Relaxed structures from a DFT study of W on Si's site at the perfect screw dislocation in Si (Fd-3m)

They can include metastable forms and reference structures, such as a clean host or a free molecule. Learned potentials proposed many of the starting structures, and made any amorphous part.

The defect in the dipole's cell (Si575W, charge +2), relaxed in r2SCAN:
576
Lattice="20.3435 -18.8596 1.9249 19.8426 18.8596 -1.9245 0 0 15.3992" pbc="T T T"
Si 28.893 9.8 -0.962
Si 13.275 8.984 -0.699
Si 26.663 9.045 -0.745
Si 24.442 5.914 -0.551
Si 13.271 6.625 -0.63
Si 15.501 9.772 -0.555
Si 24.414 12.999 -0.582
Si 17.759 5.876 -0.469
Si 19.979 6.678 -0.461
Si 19.972 9.036 -0.501
Si 22.195 9.837 -0.546
Si 15.504 12.129 -0.517
Si 22.19 12.198 -0.488
Si 17.721 12.93 -0.444
Si 17.786 3.52 -0.326
Si 17.704 15.286 -0.302
Si 19.913 16.101 -0.286
Si 13.562 -0.452 0.048
Si 15.726 0.365 -0.029
Si 39.049 0.384 0.017
Si 19.844 18.454 -0.032
Si 5.594 0.443 0.083
Si 32.449 0.232 0.185
Si 24.667 -3.494 0.392
Si 13.498 -2.813 0.363
Si 5.485 2.791 0.363
Si 34.493 3.443 0.408
Si 26.9 -2.7 0.536
Si 28.96 0.224 0.483
Si 11.313 -3.706 0.646
Si 32.237 2.626 0.578
Si 7.715 3.521 0.61
Si 11.304 -6.027 0.72
Si 7.71 5.899 0.702
Si 29.16 -6.609 0.818
Si 30.018 6.623 0.83
Si 30.018 8.994 0.909
Si 9.053 -6.698 1.041
Si 9.923 6.673 1.044
Si 9.924 9.043 0.957
Si 31.347 -5.756 1.136
Si 27.822 3.464 1.099
Si 27.798 5.841 1.081
Si 31.313 -3.325 1.151
Si 12.149 9.813 1.168
Si 25.55 9.831 1.22
Si 12.196 2.681 1.348
Si 14.401 5.852 1.338
Si 25.546 12.2 1.293
Si 6.761 -2.667 1.379
Si 16.626 6.643 1.433
Si 23.326 6.695 1.386
Si 16.622 9.001 1.384
Si 23.32 9.055 1.359
Si 18.844 9.801 1.424
Si 14.378 12.914 1.395
Si 4.545 -3.494 1.501
Si 33.585 -2.797 1.547
Si 25.583 2.75 1.489
Si 14.415 3.491 1.489
Si 21.103 5.9 1.468
Si 18.839 12.158 1.474
Si 21.056 12.962 1.46
Si 10.277 -0.551 1.607
Si 18.912 2.734 1.629
Si 21.125 3.541 1.602
Si 21.03 15.318 1.611
Si 23.35 -0.394 1.913
Si 2.192 0.415 1.912
Si 12.396 0.356 1.883
Si 18.983 0.381 1.899
Si 25.522 0.407 1.854
Si 33.628 -0.474 2.015
Si 16.774 -0.43 1.952
Si 6.671 -0.339 2.031
Si 35.801 0.374 1.98
Si 19.157 -16.123 2.196
Si 21.368 -15.306 2.21
Si 21.283 -3.542 2.205
Si 16.825 -2.787 2.188
Si 21.35 -12.949 2.34
Si 19.088 -6.703 2.341
Si 14.613 -3.593 2.292
Si 23.496 -2.733 2.254
Si 35.658 2.714 2.286
Si 4.36 3.577 2.29
Si 16.872 -12.236 2.383
Si 23.568 -12.142 2.413
Si 16.87 -9.872 2.431
Si 23.571 -9.782 2.443
Si 19.094 -9.063 2.387
Si 14.626 -5.952 2.425
Si 21.308 -5.897 2.351
Si 14.641 -13.046 2.478
Si 25.801 -6.616 2.514
Si 10.149 -2.776 2.514
Si 12.408 -9.11 2.623
Si 25.79 -8.972 2.579
Si 12.411 -6.757 2.631
Si 28.065 -3.482 2.587
Si 31.133 3.475 2.595
Si 28.038 -5.847 2.702
Si 8.808 2.873 2.656
Si 31.145 5.839 2.706
Si 28.811 0.473 2.939
Si 8.704 0.566 2.934
Si 28.896 9.804 2.886
Si 7.934 -5.875 3.031
Si 28.896 2.798 3.047
Si 11.052 5.862 3.036
Si 32.489 -6.679 3.066
Si 26.689 6.631 3.079
Si 13.266 9.022 3.145
Si 26.677 9.011 3.098
Si 7.942 -3.504 3.155
Si 30.283 -2.752 3.209
Si 11.055 3.492 3.181
Si 13.273 6.654 3.218
Si 24.449 5.909 3.298
Si 19.969 9.031 3.346
Si 15.499 9.78 3.294
Si 22.192 9.83 3.299
Si 15.495 12.136 3.331
Si 24.41 12.99 3.255
Si 24.471 3.555 3.419
Si 17.752 5.867 3.377
Si 19.973 6.672 3.384
Si 22.187 12.19 3.358
Si 17.716 12.934 3.408
Si 34.716 -3.594 3.463
Si 3.395 -2.723 3.483
Si 15.555 2.703 3.47
Si 22.252 2.759 3.539
Si 17.773 3.509 3.517
Si 36.93 -2.789 3.565
Si 17.696 15.29 3.553
Si 19.906 16.103 3.571
Si 3.236 -0.381 3.829
Si 20.097 -0.405 3.849
Si 26.75 -0.366 3.758
Si 15.596 0.358 3.829
Si 22.287 0.409 3.819
Si 13.372 -0.459 3.93
Si 36.924 -0.439 3.852
Si 5.401 0.436 3.903
Si 39.112 0.384 3.868
Si 19.845 18.453 3.864
Si 32.517 0.363 3.96
Si 22.494 -16.094 4.111
Si 17.949 -3.57 4.125
Si 20.161 -2.758 4.102
Si 18.033 -15.338 4.15
Si 24.638 -3.494 4.241
Si 13.483 -2.806 4.211
Si 30.414 -0.578 4.225
Si 5.47 2.796 4.216
Si 18.011 -12.984 4.288
Si 24.688 -12.927 4.34
Si 20.231 -12.178 4.275
Si 20.223 -9.82 4.314
Si 15.753 -6.731 4.336
Si 22.439 -6.658 4.3
Si 17.971 -5.928 4.261
Si 34.527 3.49 4.272
Si 13.533 -12.253 4.447
Si 15.754 -9.091 4.371
Si 22.445 -9.016 4.355
Si 24.661 -5.853 4.397
Si 26.857 -2.686 4.368
Si 32.307 2.689 4.421
Si 26.909 -12.142 4.509
Si 13.535 -9.898 4.506
Si 26.912 -9.787 4.52
Si 11.252 -3.534 4.459
Si 7.654 3.688 4.498
Si 11.263 -5.912 4.554
Si 7.666 6.008 4.571
Si 29.152 -6.679 4.689
Si 30.016 6.645 4.689
Si 29.14 -9.036 4.765
Si 9.927 9.03 4.82
Si 30.018 9.008 4.762
Si 9.048 -6.687 4.894
Si 9.918 6.673 4.895
Si 31.404 -6.017 5.014
Si 27.8 5.868 4.998
Si 25.543 9.836 5.049
Si 31.421 -3.703 5.08
Si 27.8 3.498 5.075
Si 12.157 9.777 5.064
Si 25.537 12.198 5.133
Si 6.77 -2.699 5.2
Si 12.205 2.654 5.225
Si 14.397 5.849 5.186
Si 23.321 6.696 5.229
Si 16.622 8.997 5.231
Si 23.317 9.054 5.204
Si 4.55 -3.51 5.339
Si 14.422 3.48 5.343
Si 21.099 5.901 5.313
Si 16.625 6.638 5.282
Si 18.845 9.8 5.273
Si 18.84 12.16 5.323
Si 14.382 12.905 5.258
Si 21.062 12.965 5.308
Si 33.602 -2.819 5.397
Si 25.572 2.776 5.36
Si 21.119 3.545 5.443
Si 8.681 0.534 5.458
Si 18.905 2.736 5.472
Si 21.039 15.324 5.459
Si 6.563 -0.374 5.738
Si 18.962 0.382 5.724
Si 25.651 0.433 5.669
Si 33.677 -0.468 5.775
Si 16.772 -0.433 5.754
Si 23.437 -0.378 5.756
Si 2.202 0.412 5.822
Si 35.837 0.357 5.814
Si 12.293 0.326 5.877
Si 19.167 -16.124 6.041
Si 16.82 -2.786 6.027
Si 21.377 -15.313 6.057
Si 14.61 -3.595 6.136
Si 21.285 -3.53 6.06
Si 23.499 -2.72 6.111
Si 35.681 2.7 6.129
Si 4.356 3.576 6.147
Si 21.356 -12.956 6.19
Si 16.887 -12.211 6.236
Si 19.1 -9.051 6.24
Si 19.092 -6.693 6.196
Si 21.311 -5.888 6.204
Si 14.667 -13.014 6.336
Si 23.574 -12.153 6.263
Si 16.879 -9.854 6.284
Si 23.566 -9.796 6.293
Si 14.628 -5.952 6.265
Si 12.406 -9.096 6.448
Si 25.792 -9.012 6.425
Si 12.405 -6.737 6.434
Si 25.786 -6.652 6.358
Si 28.008 -3.509 6.404
Si 8.814 2.759 6.367
Si 31.125 3.477 6.446
Si 28.011 -5.871 6.546
Si 10.16 -2.887 6.505
Si 31.139 5.845 6.554
Si 30.374 -0.6 6.697
Si 28.892 9.807 6.739
Si 10.259 -0.579 6.781
Si 7.919 -5.876 6.886
Si 30.258 -2.906 6.926
Si 11.036 5.852 6.885
Si 26.651 6.718 6.923
Si 26.657 9.065 6.944
Si 32.504 -6.733 7
Si 7.913 -3.507 7.032
Si 28.905 2.75 7.013
Si 11.023 3.483 7.007
Si 13.274 8.983 7.016
Si 24.436 5.924 7.148
Si 13.27 6.623 7.077
Si 15.502 9.765 7.145
Si 22.198 9.834 7.149
Si 24.417 12.992 7.109
Si 17.76 5.876 7.229
Si 19.982 6.675 7.236
Si 19.974 9.034 7.196
Si 15.503 12.12 7.182
Si 22.191 12.195 7.209
Si 34.714 -3.601 7.318
Si 3.413 -2.725 7.327
Si 15.575 2.712 7.327
Si 24.443 3.57 7.277
Si 17.718 12.929 7.26
Si 36.92 -2.791 7.425
Si 22.232 2.766 7.387
Si 17.788 3.52 7.372
Si 17.699 15.287 7.403
Si 19.908 16.1 7.417
Si 32.389 0.305 7.632
Si 22.269 0.413 7.632
Si 13.565 -0.45 7.748
Si 3.367 -0.38 7.7
Si 20.068 -0.402 7.681
Si 26.64 -0.381 7.692
Si 36.87 -0.445 7.727
Si 15.729 0.367 7.671
Si 39.057 0.381 7.737
Si 19.829 18.452 7.693
Si 5.591 0.441 7.79
Si 28.754 0.539 7.922
Si 22.489 -16.092 7.973
Si 18.045 -15.34 8
Si 17.939 -3.563 7.974
Si 20.15 -2.754 7.95
Si 18.017 -12.985 8.135
Si 20.234 -12.179 8.122
Si 17.965 -5.921 8.112
Si 24.639 -3.503 8.089
Si 13.5 -2.812 8.062
Si 5.482 2.788 8.067
Si 34.524 3.467 8.103
Si 24.689 -12.927 8.201
Si 20.225 -9.821 8.163
Si 15.753 -9.083 8.223
Si 22.445 -9.018 8.204
Si 15.745 -6.724 8.189
Si 22.438 -6.66 8.15
Si 24.659 -5.861 8.243
Si 26.858 -2.7 8.232
Si 32.308 2.639 8.227
Si 13.528 -12.233 8.295
Si 11.315 -3.703 8.345
Si 7.712 3.517 8.314
Si 26.903 -12.125 8.409
Si 13.525 -9.868 8.354
Si 26.907 -9.774 8.398
Si 11.306 -6.024 8.42
Si 7.707 5.893 8.408
Si 29.142 -6.669 8.538
Si 30.02 6.66 8.541
Si 29.141 -9.031 8.619
Si 30.025 9.02 8.617
Si 9.054 -6.693 8.741
Si 9.921 9.03 8.673
Si 27.763 6.001 8.832
Si 9.921 6.664 8.752
Si 31.36 -5.915 8.881
Si 27.747 3.684 8.879
Si 12.149 9.791 8.904
Si 25.546 9.842 8.919
Si 31.35 -3.553 8.96
Si 12.198 2.681 9.049
Si 14.403 5.851 9.042
Si 25.545 12.207 8.991
Si 6.763 -2.67 9.078
Si 16.628 6.643 9.133
Si 23.322 6.701 9.087
Si 16.624 9 9.086
Si 23.318 9.06 9.06
Si 18.847 9.799 9.124
Si 14.378 12.899 9.095
Si 4.548 -3.499 9.197
Si 33.577 -2.824 9.242
Si 25.565 2.796 9.2
Si 14.418 3.49 9.19
Si 21.102 5.901 9.169
Si 18.84 12.157 9.175
Si 21.058 12.96 9.159
Si 10.28 -0.55 9.305
Si 18.913 2.736 9.331
Si 21.125 3.543 9.306
Si 21.031 15.316 9.31
Si 25.487 0.442 9.528
Si 33.461 -0.486 9.572
Si 23.327 -0.377 9.608
Si 2.181 0.413 9.627
Si 12.399 0.356 9.584
Si 18.986 0.385 9.609
Si 16.778 -0.427 9.656
Si 6.674 -0.342 9.732
Si 35.68 0.345 9.655
Si 19.161 -16.124 9.897
Si 21.37 -15.307 9.913
Si 21.28 -3.535 9.906
Si 16.829 -2.783 9.889
Si 21.35 -12.95 10.042
Si 19.091 -6.697 10.043
Si 14.617 -3.587 9.993
Si 23.488 -2.717 9.952
Si 35.659 2.693 9.975
Si 4.357 3.578 9.994
Si 16.884 -12.222 10.082
Si 23.566 -12.144 10.115
Si 16.878 -9.861 10.131
Si 23.567 -9.784 10.145
Si 19.099 -9.056 10.089
Si 14.63 -5.945 10.125
Si 21.31 -5.89 10.053
Si 14.662 -13.029 10.171
Si 25.79 -6.62 10.213
Si 10.152 -2.775 10.213
Si 12.415 -9.094 10.325
Si 25.785 -8.976 10.281
Si 12.415 -6.744 10.332
Si 28.028 -3.489 10.272
Si 31.154 3.465 10.256
Si 28.023 -5.853 10.401
Si 28.779 0.565 10.399
Si 8.809 2.871 10.358
Si 31.161 5.833 10.392
Si 8.707 0.564 10.634
Si 28.896 9.819 10.595
Si 7.935 -5.873 10.732
Si 28.899 2.86 10.706
Si 11.054 5.858 10.742
Si 32.489 -6.709 10.834
Si 26.663 6.712 10.818
Si 26.663 9.067 10.823
Si 7.945 -3.503 10.855
Si 30.242 -2.781 10.88
Si 11.055 3.489 10.884
Si 13.277 6.646 10.929
Si 13.27 9.012 10.867
Si 24.441 5.928 11.008
Si 19.97 9.03 11.047
Si 15.502 9.78 10.997
Si 22.192 9.83 11.001
Si 15.496 12.136 11.035
Si 24.411 12.988 10.958
Si 24.461 3.573 11.134
Si 17.753 5.868 11.079
Si 19.974 6.671 11.086
Si 22.189 12.19 11.059
Si 17.716 12.935 11.107
Si 34.711 -3.614 11.152
Si 3.397 -2.727 11.181
Si 15.558 2.701 11.171
Si 22.25 2.766 11.25
Si 17.775 3.51 11.22
Si 17.694 15.293 11.249
Si 36.912 -2.79 11.268
Si 19.905 16.104 11.268
Si 26.77 -0.318 11.382
Si 3.242 -0.384 11.531
Si 15.599 0.358 11.532
Si 22.308 0.417 11.539
Si 19.83 18.456 11.547
Si 13.374 -0.457 11.632
Si 20.113 -0.399 11.561
Si 36.812 -0.44 11.553
Si 32.413 0.308 11.62
Si 5.404 0.437 11.603
Si 39.038 0.378 11.576
Si 22.49 -16.094 11.816
Si 17.954 -3.565 11.828
Si 20.166 -2.752 11.807
Si 30.241 -0.578 11.778
Si 18.031 -15.35 11.851
Si 24.649 -3.466 11.932
Si 13.485 -2.803 11.912
Si 5.472 2.798 11.917
Si 18.01 -12.99 11.987
Si 24.688 -12.924 12.042
Si 20.23 -12.179 11.976
Si 20.226 -9.818 12.016
Si 15.756 -6.726 12.037
Si 22.449 -6.646 12.001
Si 17.974 -5.923 11.962
Si 34.53 3.474 11.957
Si 13.543 -12.246 12.137
Si 15.759 -9.086 12.071
Si 22.449 -9.007 12.057
Si 24.67 -5.828 12.097
Si 26.863 -2.627 12.053
Si 32.317 2.642 12.08
Si 26.909 -12.135 12.212
Si 13.541 -9.892 12.204
Si 26.913 -9.778 12.222
Si 11.254 -3.529 12.161
Si 7.655 3.692 12.198
Si 11.265 -5.905 12.256
Si 7.669 6.013 12.27
Si 29.143 -6.657 12.394
Si 30.026 6.639 12.374
Si 29.137 -9.019 12.47
Si 9.928 9.043 12.518
Si 30.024 9.005 12.461
Si 9.05 -6.675 12.599
Si 9.919 6.682 12.595
Si 31.368 -5.936 12.743
Si 27.825 3.515 12.735
Si 27.806 5.883 12.689
Si 31.349 -3.593 12.834
Si 12.15 9.809 12.765
Si 25.536 9.852 12.776
Si 25.533 12.211 12.849
Si 6.772 -2.699 12.899
Si 12.207 2.652 12.926
Si 14.402 5.84 12.889
Si 23.316 6.7 12.939
Si 16.624 8.999 12.933
Si 23.314 9.059 12.912
Si 4.552 -3.511 13.039
Si 14.425 3.474 13.044
Si 21.096 5.903 13.019
Si 16.626 6.639 12.984
Si 18.847 9.801 12.973
Si 18.843 12.161 13.021
Si 14.38 12.914 12.959
Si 21.063 12.966 13.007
Si 33.586 -2.868 13.079
Si 25.599 2.788 13.057
Si 8.685 0.535 13.156
Si 18.905 2.736 13.176
Si 21.118 3.546 13.151
Si 21.041 15.325 13.154
Si 6.569 -0.374 13.436
Si 18.968 0.383 13.431
Si 25.746 0.449 13.366
Si 33.501 -0.558 13.493
Si 16.777 -0.433 13.457
Si 23.506 -0.362 13.468
Si 35.697 0.343 13.535
Si 2.194 0.414 13.513
Si 12.292 0.325 13.578
Si 19.155 -16.128 13.746
Si 16.822 -2.785 13.729
Si 21.371 -15.312 13.761
Si 14.611 -3.594 13.837
Si 21.301 -3.521 13.763
Si 23.521 -2.708 13.814
Si 35.647 2.688 13.835
Si 4.358 3.583 13.845
Si 21.358 -12.95 13.891
Si 16.882 -12.22 13.934
Si 19.1 -9.051 13.94
Si 19.097 -6.69 13.896
Si 21.318 -5.881 13.905
Si 14.661 -13.026 14.026
Si 23.58 -12.136 13.964
Si 16.879 -9.858 13.983
Si 23.585 -9.77 13.993
Si 14.629 -5.951 13.966
Si 12.409 -9.096 14.147
Si 25.815 -8.962 14.123
Si 12.406 -6.736 14.134
Si 25.832 -6.582 14.056
Si 28.12 -3.325 14.071
W 30.599 0.41 14.143
Si 8.817 2.76 14.064
Si 31.169 3.437 14.097
Si 28.062 -5.739 14.237
Si 10.159 -2.885 14.206
Si 31.142 5.828 14.238
Si 30.298 -2.253 14.506
Si 10.259 -0.578 14.483
Si 29.002 2.507 14.505
Si 7.918 -5.871 14.591
Si 11.037 5.854 14.581
Si 26.666 6.688 14.629
Si 32.488 -6.687 14.702
Si 7.913 -3.503 14.735
Si 11.024 3.485 14.705
Si 34.712 -3.595 15.02
Si 3.415 -2.724 15.024
Si 15.574 2.708 15.028
Si 24.457 3.559 14.976
Si 36.92 -2.79 15.122
Si 22.242 2.762 15.089
Si 22.3 0.409 15.332
Si 3.37 -0.378 15.387
Si 20.088 -0.403 15.381
Si 26.738 -0.367 15.434
Si 36.856 -0.44 15.4
Si 20.156 -2.755 15.65
Si 22.491 -16.089 15.671
Si 18.024 -15.355 15.703
Si 17.942 -3.564 15.674
Si 18.006 -12.996 15.835
Si 20.227 -12.183 15.821
Si 22.447 -6.656 15.848
Si 17.964 -5.924 15.811
Si 24.695 -12.916 15.899
Si 20.225 -9.823 15.862
Si 15.749 -9.09 15.921
Si 22.448 -9.014 15.902
Si 15.744 -6.729 15.888
Si 24.672 -5.85 15.944
Si 13.53 -12.249 15.989
Si 26.909 -12.106 16.104
Si 13.521 -9.879 16.051
Si 26.92 -9.749 16.092
Si 29.152 -8.986 16.308
